First-principles data

- (0001) face of beta-Si₃N₄ carrying 6.0 NH₂ sites and 6.0 NH sites per nm², band of the Si-N stretch of NH2 bonded to Si (mixed with the motion of the slab's own bonds; 4 modes per cell) at the reacting site before the step N-H* + SiMe3(NMe2) → N-SiMe2(NMe2)* + CH4, simulation cell of 1.5 nm²: r²SCAN+rVV10 mean length of the stretching bonds 1.728 Å, Cartesian force constant between the bond's two atoms (along the bond) 20.2 eV/Å²
- AlN, Be_{Al}, charge 0, spin 1/2, about C3v symmetry, nucleus: Al with 4 N at 1.87 to 1.90 Å, 1.89 Å from the atom with the most spin, mean of 3 alike: r²SCAN on HSE06 geometries (remark: the isotropic part lacks core polarization) isotropic ²⁷Al hyperfine coupling a -27.2 MHz, axial ²⁷Al hyperfine coupling b (A∥ = a + 2b) 0.77 MHz
- clean GaAs(001)-β2(2×4), reaction PH2C(CH3)3(g) → PHC(CH3)3* + H* (dissociative adsorption) at the two atoms of one dimer (bare As and bare As), the dimer is a top one, 2.55 nm² cell: rev-vdW-DF2//r²SCAN+rVV10 (remark: not checked against measurements; the adsorbed state is at another site) adsorption energy before reaction (negative if bound) -1.14 eV
- adsorbed Mg 2-mer on O-modified W(110) (2×1 adlayer, θ = 1/2, threefold-coordinated sites), putative ground state, reactive adsorption included: r²SCAN+rVV10 (remark: this method missed its lab check; it reacts with the surface, and a lower structure may well be missing) binding energy per atom against isolated adatoms (positive if bound) 0.11 eV, energy per atom relative to the bulk metal -0.35 eV, binding energy per atom against free atoms (positive if bound) 2.17 eV
- •Si≡O_3 centre near the Si(001)/SiO₂ interface (model 2), 2.6 Å into the amorphous SiO2 from interface 1, total charge 0, reaction: Si-F + H2O → Si-OH + HF: r²SCAN + transition-state theory with a kT/h prefactor (remark: one path at one site in one model; not checked against measurements) log10 of the zero-point-corrected forward rate per second (at 125 °C) -5.0, log10 of the zero-point-corrected forward rate per second (at 400 °C) 2.6, log10 of the zero-point-corrected reverse rate per second (at 125 °C) 4.0, log10 of the zero-point-corrected reverse rate per second (at 400 °C) 7.8
- aqueous [WO2(C3H4O3)(OH)(H2O)]⁻, octahedral, singlet, ligand bound by 1 alcohol O and 1 carboxyl O; ligand, in any protonation state: L-lactate: ωB97M-V/SMD//B3LYP-D4 with 12 explicit outer waters total intrinsic atomic orbital charge on the outer waters -0.15 e
- Ni_1 on Pd(100): r²SCAN+rVV10 (remark: this method missed its lab check on metal adatoms; the slab's magnetism may be an artefact) adsorption energy from the free atom (negative if bound) -4.217 eV
- amorphous In-Ga-Zn oxide (In:Ga:Zn = 5:1:6), O atom (neighbours Zn at 1.94 Å (which has 4 O), Zn at 1.94 Å (4 O), In at 2.14 Å (6 O); 3.61 Å from the defect) at an O vacancy (charge 0; the missing O was bonded to 1 In and 3 Zn; nearest metals In at 1.8 Å, Zn at 1.9 Å, Zn at 2.1 Å, Zn at 2.7 Å and Zn at 3.7 Å): r²SCAN with half a core hole (remark: such values missed their lab check; a learned potential made the glass) shift of the onset of the O K-edge absorption (relative to the same atom without the defect) -0.07 eV, shift of the centroid of the O K-edge absorption (relative to the same atom without the defect) 0.35 eV
- zircon-type ZrSiO₄, Al_{Si}, charge +1, spin 1, about C2 symmetry, nucleus: O with 1 Si at 1.63 Å and 2 Zr at 2.14 to 2.28 Å, 2.81 Å from the atom with the most spin, mean of 2 alike: PBEsol on HSE06 geometries (remark: a lower, rearranged state exists; not a gapped ground state in this method) isotropic ¹⁷O hyperfine coupling a -0.95 MHz, axial ¹⁷O hyperfine coupling b (A∥ = a + 2b) -2.38 MHz, quadrupole coupling eQVzz/h of ¹⁷O -2.29 MHz, net spin on the atom (in its Voronoi cell) 0.031 electrons
- solid Fe(C13H19)2 (C13H19 has SMILES C=C(C)[CH-]C1=CCC2CC1C2(C)C), crystalline molecular solid of P21 symmetry, 2 formula units per primitive unit cell: rev-vdW-DF2 (remark: this method missed its lab check on differences between like compounds; this functional's sublimation energies depend on the pseudopotentials) static sublimation energy (no vibrations) 131.7 kJ/mol, sublimation enthalpy at 298 K (estimated as the static energy minus 2RT) 126.8 kJ/mol, energy to separate the crystal into unrelaxed molecules 135.9 kJ/mol, energy change of a free molecule on relaxing from its shape in the crystal -4.2 kJ/mol
- interstitial O at a 180° DW on (100) in polar orthorhombic (Pca21) Hf₀.₅Zr₀.₅O₂, DW with inverted tetragonal pattern and registered polar layers, planar cation ordering alternating along c, defect charge -2, at (0, 0, 0.5) in non-polar parent-cell coordinates, wall area per defect 51 Å²: r²SCAN+rVV10 (remark: not checked against measurements; the extra O can hold its layer partly reversed; the wall slides freely from some places; uncorrected for its images' field, which can attract the wall) binding energy to the wall (positive if they attract) 0.367 eV
- sapphire (Al₂O₃), V_{O}-V_{O}, overall spin moment 0 μB when the defect charge is 0, 1 μB when it is -1: r2SCAN meta-GGA (remark: such values missed their lab check) emission width at 0 K (hole capture at charge -1) 0.64 eV
- perovskite BaTiO3 with 2 Sr for Ba and 2 Hf for Ti in 8 formula units, one quasi-random cell, stress-free, space group Cm, pseudocubic axes a ≤ b ≤ c: r²SCAN+rVV10 (remark: not checked against measurements; the cell is polar, so this may be a frozen ferroelectric's response; includes local shifts around the defects) ionic polarization from formal charges 20.2 μC/cm²
- β-Ga₂O₃, C_{O}-Hf_{Ga}, most favourable atomic arrangement for each defect charge: HSE06 hybrid DFT (remark: the pair may not be bound; its two charges lie on unlike sites or axes; not checked against measurements) transition level above valence band (+1/-1) 3.22 eV, pressure coefficient of the transition level's height above the valence band (+1/-1) 18 meV/GPa, pressure coefficient of the transition level's depth below the conduction band (+1/-1) 28 meV/GPa
- formation of Ta(CH₃)₂(NH₂)Cl₂* and CH₄* from Ta(CH₃)₃(NH₂)Cl₂* and H* on the nitrogen-terminated (101̄1) facet of ε-TaN: optB88-vdW//rev-vdW-DF2 (remark: the same calculation in rev-vdW-DF2 missed its lab check; a bond is so stretched that an adsorbate may be little more than its pieces; a pose with a barely broken bond is lower; the barrier may be far too high, as the path may not begin at the reactant's lowest pose; the path may not begin at the reactant's pose; no saddle, as the path falls straight to the products) energy of the proposed path's top above the separately adsorbed reactants 1.41 eV
- Ga-Zn-O in the amorphous phase (Ga:Zn at. ratio 1:2), O atom (bonded to 1 Ga and 2 Zn; 3.44 Å from the defect) at an O vacancy with one H 3.9 Å away (charge -1; as H on metal; the missing O was bonded to 4 Zn; the metals nearest to the vacant site are Zn at 1.6 Å, Zn at 1.8 Å, Zn at 1.9 Å, Zn at 2.1 Å and Zn at 2.9 Å): r2SCAN meta-GGA (remark: such values missed their lab check; a learned potential made the glass; it may ionize in a larger cell; metals trap two of the electrons, and in HSE06 such forms are almost never as stable as charge +1) quadrupole coupling C_Q of ¹⁷O 3.91 MHz, field-gradient asymmetry η 0.85
- silicon nitride wet-etch step in which aqueous F⁻ with NH₄⁺ breaks the Si-N bond of the model cluster Si(OH)₃-NH₂, second alternative pathway (not the lowest found), associative, +3 explicit H2O, 1 M etchant preassociated: ωB97M-V/SMD//B3LYP-D4 (remark: this method missed its lab check; ωB97M-V's Si-N barriers are far below those from measured etch rates) Gibbs energy barrier at 25 °C (largest rise from the reactants or any minimum reached first) 41.6 kJ/mol
- bond-breaking step (CH₃)₃CNH₂* → (CH₃)₃CNH* + H* on fluorine-precovered molybdenum (110), 10.7 F nm⁻², A = 1.12 nm²: harmonic transition-state theory on RPBE//rev-vdW-DF2 (remark: the layer has a lower arrangement that the search missed; the layer rearranges into a higher form than its reference, and a lower one may exist; any barrier to entering the layer is left out; may be too fast, as any rise to the separated fragments isn't counted) log10 of the reaction probability per collision from the gas (300 °C, if the layer doesn't block it) -11.1
- surface-fluorinated (1̄11)-oriented monoclinic HfO₂ (fluorine areal density 18.3 nm⁻²), surface Hf atom (bonded to 3 O and 3 F, and to Cl of the adsorbate; 2.1 Å below the adsorbate-free surface's top heavy atom) beside intact adsorbed TiCl4, θ = 0.76 nm⁻²: HSE06 ΔSCF on r²SCAN+rVV10 geometries (remark: its lab check passed, but had no case like this; the surface is metastable, as it has a lower form; partly dissociated, with a bond stretched by over 18%; its calibration, in a metal, may not carry over; a bond of the surface opens; less sure for a transition metal in a compound) core-level Hf 4f7/2 binding energy (from the vacuum level of the adsorbate-free surface, calibrated to one measured line) 24.73 eV
- stibnite Sb2S3 [Pnma], B on Sb's site, on the 4c site with 6 S neighbours at a mean 2.84 Å: DD-RSH-CAM (remark: a further charge may be stable; a lower state may be missing) lowest stable charge -2 e
- F/a-SiO₂ at 4.1 F atoms nm⁻², Hf atom (bonded to 4 N, and to O of the surface) of intact adsorbed Hf(NEtMe)4, θ = 0.69 nm⁻²: r²SCAN ΔSCF on r²SCAN+rVV10 geometries (remark: not checked against measurements; one small patch, and a learned potential made the glass; the surface is metastable, as it has a lower form; less sure for a transition metal in a compound) core-level Hf 4f7/2 binding-energy shift (relative to Hf bonded to 4 N in gaseous Hf(NEtMe)4) 1.09 eV, initial-state part of the Hf 4f7/2 shift (relative to Hf bonded to 4 N in gaseous Hf(NEtMe)4) 1.63 eV, final-state (screening) part of the Hf 4f7/2 shift (relative to Hf bonded to 4 N in gaseous Hf(NEtMe)4) -0.54 eV
- bixbyite In2O3 [Ia-3], Os on In's site, charge +3, spin 1, on the In site with 6 O at a mean 2.19 Å, about C2 symmetry, nucleus: O with 1 Os at 1.87 Å and 3 In at 2.34 to 2.43 Å, 1.87 Å from the atom with the most spin, mean of 2 alike: HSE06 hybrid DFT net p spin on the atom (in its PAW sphere) 0.099 electrons
- the reaction Ru(CH2CHCHCH2)(CO)3* → Ru(CH2CHCHCH)(CO)3* + H* on Ru(0001) precovered with 1.9 CH2CHCHCH2 per nm², 1.59 nm² cell: harmonic transition-state theory on RPBE//rev-vdW-DF2 (remark: may be too fast, as any rise to the separated fragments isn't counted) log10 of the reaction probability per collision from the gas (300 °C, if the layer doesn't block it) -0.2
- aqueous SiH₂(GeH₃)-GeH₃ + HF reaction (Si–Ge cleavage, SiGe cluster model), with 4 extra explicit water molecules and 1 M etchant, via an associative route: ωB97M-V/C-PCM//B3LYP-D4 (remark: this method missed its lab check; in ωB97M-V/SMD it lies below a neighboring minimum, so is no barrier from that side) Gibbs energy of the second transition state relative to the separated reactants (Si-Ge breaks, 25 °C) 109.5 kJ/mol, Gibbs energy of the third transition state relative to the separated reactants (H transfer, 25 °C) 93.8 kJ/mol